First-principles data

karrooite (MgTi2O5) in Cmcm, Pt substituting for Mg, 1 in 6; mBEEF; calculated largest gap near EF: 1.459 eV; calculated energy gap between occupied and unoccupied states: 1.459 eV; vs expt.: undoped MgTi2O5 (Cmcm): band gap 3.6 eV (298 K)
monoclinic BiSbSTe2 in Cm, free-standing 2D crystal, 1 layer; PET-OMAD-S+D3(BJ) (machine-learned potential); energy of cleavage: 0.73 J m-2